First-principles data

With PBEsol, we obtain for LiICl2 [P6_3/mmc, no. 194] (remark: doubtful) a direction-averaged optical dielectric constant of 4.078 and a static refractive index n(0) averaged over directions of 2.019.

With PBEsol, we obtain for LuWN3 [P21/m] (remark: doubtful) a direction-averaged optical dielectric constant of 7.994 and a static refractive index n(0) averaged over directions of 2.827.

With PBEsol, we obtain for Ba3CaTa2O9 [P-3m1] a direction-averaged optical dielectric constant of 4.624, a static refractive index n(0) averaged over directions of 2.151 and a birefringence (ne − no) of -0.035.

With r2SCAN+D3(BJ), we obtain for ferroelectric LiTaO3 [R3c, no. 161] (+1.6% biaxial strain parallel to (10-10), zero out-of-plane strain) a direction-averaged optical dielectric constant of 4.568 and a static refractive index n(0) averaged over directions of 2.137. In experiments on unstrained LiTaO3 (R3c), the electronic permittivity is 4.5 (single crystal, in the basal plane, 300 K, infrared reflectivity fit) and the refractive index is 2.18.

Calculations on Rb2SeCl4I2 [I4/mmm, no. 139] with r2SCAN yield a direction-averaged optical dielectric constant of 4.223 and a static refractive index n(0) averaged over directions of 2.055.

With PBEsol, we obtain for BaSrSbF [P4/nmm, no. 129] (cell parameters taken from BaSrBiF) (remark: doubtful) a direction-averaged optical dielectric constant of 6.899 and a static refractive index n(0) averaged over directions of 2.627.

Calculations on the scandium gallium nitride Sc6GaN7 [R-3, no. 148] with EV93 yield a direction-averaged optical dielectric constant of 10.11 and a static refractive index n(0) averaged over directions of 3.179.

With r2SCAN+D3(BJ), we obtain for the sodium cadmium gallium selenide NaCd2GaSe4 [I-42m, no. 121] a direction-averaged optical dielectric constant of 5.675 and a static refractive index n(0) averaged over directions of 2.382.

Calculations on the lutetium yttrium gallium nitride Lu3Y2GaN6 [P-6m2, no. 187] (cell parameters taken from Sc3Y2GaN6) with GAM yield a direction-averaged optical dielectric constant of 6.766 and a static refractive index n(0) averaged over directions of 2.601.

With r2SCAN+D3(BJ), we obtain for the magnesium zinc selenide MgZn5Se6 [P3m1, no. 156] a direction-averaged optical dielectric constant of 5.924, a static refractive index n(0) averaged over directions of 2.434 and a birefringence (ne − no) of -0.007.

With PBEsol, we obtain for Ga2Al5InN8 [Pm] a direction-averaged optical dielectric constant of 5.218 and a static refractive index n(0) averaged over directions of 2.284.

Calculations on the strontium aluminum tantalum oxide Sr2AlTaO6 [I4/m, no. 87] with PBEsol yield a direction-averaged optical dielectric constant of 4.384, a static refractive index n(0) averaged over directions of 2.094 and a birefringence (ne − no) of -0.001.

With PBEsol, we obtain for Zn2SnGeP4 [I-4, no. 82] (+1.2% shear deformation between [100] and [001]) (remark: doubtful) a direction-averaged optical dielectric constant of 12.42 and a static refractive index n(0) averaged over directions of 3.525.

Calculations on InAl4SbAs4 [Imm2, no. 44] with PBEsol (remark: doubtful) yield a direction-averaged optical dielectric constant of 11.00 and a static refractive index n(0) averaged over directions of 3.316.

With PBEsol, we obtain for SrBaMgPAs [Cmc2_1, no. 36] (remark: doubtful) a direction-averaged optical dielectric constant of 9.107 and a static refractive index n(0) averaged over directions of 3.018.

Calculations on KNaCdSnS4 [I-4, no. 82] with PBEsol yield a direction-averaged optical dielectric constant of 4.833, a static refractive index n(0) averaged over directions of 2.199 and a birefringence (ne − no) of -0.078.

Calculations on LaLuCu2O2Se2 [P4mm, no. 99] (uniaxial strain ε = -0.8% along [100]) with PBEsol (remark: doubtful) yield a direction-averaged optical dielectric constant of 8.590 and a static refractive index n(0) averaged over directions of 2.931.

Calculations on the rubidium silver telluride RbAgTe [P4/nmm, no. 129] with PBEsol (remark: doubtful) yield a direction-averaged optical dielectric constant of 7.238 and a static refractive index n(0) averaged over directions of 2.690.

With r2SCAN, we obtain for Rb2HOCl [P2_1/m, no. 11] a direction-averaged optical dielectric constant of 2.319 and a static refractive index n(0) averaged over directions of 1.523.

Calculations on YNaS2 [P2/m] with r2SCAN yield a direction-averaged optical dielectric constant of 4.519 and a static refractive index n(0) averaged over directions of 2.126.

With PBEsol, we obtain for Mg4HgS2Se3 [R3m] (remark: doubtful) a direction-averaged optical dielectric constant of 5.805 and a static refractive index n(0) averaged over directions of 2.409.

Calculations on the lithium scandium lead oxide LiScPb2O6 [R3, no. 146] with LDA (remark: doubtful) yield a direction-averaged optical dielectric constant of 5.992 and a static refractive index n(0) averaged over directions of 2.448.

Calculations on K4Rb2Au4BrCl [I-4m2, no. 119] with r2SCAN+D4 (remark: doubtful) yield a direction-averaged optical dielectric constant of 4.574 and a static refractive index n(0) averaged over directions of 2.139.

With BLYP, we obtain for the potassium gallium chloride K2GaCl5 [I4mm, no. 107] a direction-averaged optical dielectric constant of 2.432, a static refractive index n(0) averaged over directions of 1.559 and a birefringence (ne − no) of -0.062.

Calculations on intermetallic TiPdPb [F-43m, no. 216] with LDA (remark: doubtful) yield a direction-averaged optical dielectric constant of 25.72 and a static refractive index n(0) averaged over directions of 5.072.

With PBEsol, we obtain for Zn2SeSF2 [P1, no. 1] a direction-averaged optical dielectric constant of 3.824 and a static refractive index n(0) averaged over directions of 1.955.

With PBEsol, we obtain for the barium aluminum tin oxide BaAl2SnO6 [R-3, no. 148] a direction-averaged optical dielectric constant of 3.231, a static refractive index n(0) averaged over directions of 1.798 and a birefringence (ne − no) of -0.045.

Calculations on Ba2SrSiO5 [I4/mcm, no. 140] with SG4 yield a direction-averaged optical dielectric constant of 3.765, a static refractive index n(0) averaged over directions of 1.940 and a birefringence (ne − no) of -0.030.

With LDA, we obtain for Ca2TiPbO6 [Fm-3m] a direction-averaged optical dielectric constant of 5.506, a static refractive index n(0) averaged over directions of 2.346 and a birefringence (ne − no) of 0.000.

With r2SCAN, we obtain for PbGe2Te3 [Cm, no. 8] (under biaxial strain of -2% in the (001) plane) (remark: doubtful) a direction-averaged optical dielectric constant of 21.19 and a static refractive index n(0) averaged over directions of 4.604.

Calculations on Sr2CaSSe2 [C2/c, no. 15] with r2SCAN yield a direction-averaged optical dielectric constant of 4.679 and a static refractive index n(0) averaged over directions of 2.163.

Calculations on Sr2ScIn3O8 [Cm] with r2SCAN yield a direction-averaged optical dielectric constant of 4.230 and a static refractive index n(0) averaged over directions of 2.057.